Calculated properties

According to LDA, V(C)^× in Zr4CN3 [R-3m] (32 atoms/cell) has a DOS near EF (about ±0.4 eV) of 0.306 states/eV per atom.

According to PBE, Hf(Sc) in fcc Sc (on 1 of 27 sublattice sites) has a DOS near EF (about ±0.4 eV) of 1.844 states/eV per atom.

According to r2SCAN, a neutral As-on-P antisite in Ni2PAs [C2/m] (32-atom cell) has a DOS near EF (about ±0.4 eV) of 0.442 states/eV per atom.

At the PBE level, HfZrCN [P4/mmm] shows a DOS near EF (about ±0.4 eV) of 0.225 states/eV per atom.

According to PBE, LiCrRu2 [Fm-3m] has a DOS near EF (about ±0.4 eV) of 0.805 states/eV per atom.

According to r2SCAN, Sc(Lu) in C15 LuFe2 (doped with 25% scandium) has a DOS near EF (about ±0.4 eV) of 0.757 states/eV per atom, a spin polarisation near the Fermi level of -46.86 %, a net magnetic moment of the simulation cell (spin only) of 14.44 μ_B and a max. atomic spin moment ms of 2.422 μ_B.

According to r2SCAN, V(B)^× in ThB6 [Pm-3m] (28 atoms/cell) has a DOS near EF (about ±0.4 eV) of 0.170 states/eV per atom.

According to PBEsol, Sn(Sb) (next to 3 Ge and 1 Hg) in HgGeSb2 [R3m] (on 1 of 14 sublattice sites) has a DOS near EF (about ±0.4 eV) of 0.333 states/eV per atom.

According to r2SCAN, P substituting for Ge in Si4C3Ge [Amm2] (1 in 4) has a DOS near EF (about ±0.4 eV) of 0.082 states/eV per atom.

According to revPBE, La(Sr) in SrCaC2As4 [Pmmm] (on 1 of 4 sublattice sites) has a DOS near EF (about ±0.4 eV) of 0.244 states/eV per atom.

According to PBEsol, BaFe2PbO6 [P4/mmm] has a DOS near EF (about ±0.4 eV) of 0.301 states/eV per atom, a spin polarisation near the Fermi level of -6.92 % and a max. atomic spin moment ms of 2.905 μ_B.

At the PBEsol+SOC level, Sb(Si) (12-fold site) in C49 TiSi2 (doped with 25% antimony) shows a DOS near EF (about ±0.4 eV) of 0.556 states/eV per atom.

At the PBE+D3(BJ) level, NbWMo2S8 [P-6m2] shows a DOS near EF (about ±0.4 eV) of 0.187 states/eV per atom, an isotropic shear modulus μ (Hill approximation) of 40.97 GPa, an E_VRH of 100.6 GPa, an elastic tensor component C11 of 221.7 GPa, an elastic tensor component C12 of 58.45 GPa and an elastic tensor component C13 of 9.92 GPa.

At the GFN1-xTB (tight binding) level, Al(Ge) (site 1 of 3) in GeC [C2] (on 1 of 15 sublattice sites) shows a DOS near EF (about ±0.4 eV) of 0.293 states/eV per atom.

At the LAK level, V(Al)^× (site 2 of 6) in Ta2WMoAl12 [Pmmm] (32 atoms/cell) (remark: doubtful) shows a DOS near EF (about ±0.4 eV) of 0.211 states/eV per atom.

According to PBEsol, Ni3RhCu2Al2 [Fmm2] has a DOS near EF (about ±0.4 eV) of 0.694 states/eV per atom and a ΔH_mix relative to Ni2CuAl (Pmm2) and Rh2CuAl (Pmm2) of 20.90 meV per atom.